DFT results

crystal  symmetry  system  method  remark  phonon frequency at 50% cumulative lattice thermal conductivity [THz]  phonon MFP at 50% thermal conductivity accumulation [nm]
4H-SiC  P63mc  interstitial Cu, 4H polytype, charge +1, no free-carrier scattering, 1e20 defects/cm³, 300 K, relaxation-time approximation  HSE06 (partly with r²SCAN force constants) + T-matrix and Boltzmann transport  the same calculation in r2SCAN missed its lab check on dopants that give free carriers; the defect's scattering is probably a little low; from a small supercell, whose images affect the defect strongly  2.6  1600